DFT results

formula  symmetry  case  theory  remark  result
SrHfV2O8  P-3m1  neutral V interstitial, 36-atom cell  HSE06  -  computed electronic gap between occupied and empty levels 2.163 eV; net magnetic moment of the simulation cell (spin only) 5 μB; largest local magnetic moment (spin contribution) 1.900 μB
Sc<sub>5</sub>CN<sub>4</sub>  I4/m  neutral point defect V<sub>Sc</sub> (next to 2 C and 4 N), pure-element reservoirs, 30-atom supercell  TM  doubtful: it includes the strain energy of another functional's geometry  formation energy E<sub>f</sub> 8.85 eV
Mg<sub>3</sub>YZn<sub>3</sub>  P6<sub>3</sub>/m  -  optB86b-vdW  -  computed energy band gap 0.00 eV
TiSi<sub>4</sub>C<sub>5</sub>  Imm2  point defect Ge<sub>C</sub> (next to 4 Si), 1 out of 25  r2SCAN+SOC  -  computed widest band gap in the vicinity of the Fermi level 0.965 eV; computed electronic gap between occupied and empty levels 0.965 eV
HfZrRuRh  F-43m  (110) surface, 6.9 Å film  HLE17  doubtful  average DOS within approximately ±0.2 eV of the Fermi level 0.692 states/eV per atom
Ba3In2O4S2  I4/mmm  (101) surface, 4.2 Å film  HSE06  -  average nearest-neighbor distance 2.382 Å; separation of the film's two opposite outermost atomic planes 3.451 Å; minimum nearest-neighbour distance 2.074 Å
GaAlPSb  Pm  -  r²SCAN  -  lattice constant a 7.118 Å; b 4.106 Å; c-axis length 10.06 Å
ZnMnSiO5  P-1  neutral O vacancy (site 5 of 5), 32-atom cell, from the pure elements  r2SCAN+rVV10  not the ground state  formation energy E<sub>f</sub> 3.10 eV
Al<sub>4</sub>PAs<sub>3</sub>  P-4m2  point defect Ge<sub>P</sub>, 1 out of 4  HSE06  -  computed widest band gap in the vicinity of the Fermi level 1.374 eV; computed electronic gap between occupied and empty levels 0.000 eV; largest local magnetic moment (spin contribution) 0.231 μB
Mg2C3  C2/m  (100) surface, 9.3 Å film  HSE06  -  IP 4.47 eV
In<sub>2</sub>Ga<sub>2</sub>P<sub>3</sub>As  Amm2  point defect Si<sub>In</sub>, 1 out of 8  rVV10  doubtful: it includes the strain energy of another functional's geometry  substitution energy 0.80 eV
NbWMo<sub>6</sub>  P4/mmm  neutral point defect V<sub>W</sub>, pure-element reservoirs, 32-atom supercell  r²SCAN  -  formation energy E<sub>f</sub> 3.73 eV
Hf2TiGe2  P4/mbm  -  HSE06  -  E<sub>f</sub> -0.76 eV atom⁻¹
K<sub>2</sub>AgAuS<sub>2</sub>  C2/m  (0 1 0) facet, 6.3 Å thick film  HSE06  -  computed energy band gap 3.06 eV
MgZn2-type KAg<sub>2</sub>  -  -  r²SCAN  -  average DOS within approximately ±0.4 eV of the Fermi level 0.259 states/eV per atom
β-ZrSi  -  point defect In<sub>Zr</sub>, 1 out of 12  LDA  doubtful: it includes the strain energy of another functional's geometry  substitution energy 3.98 eV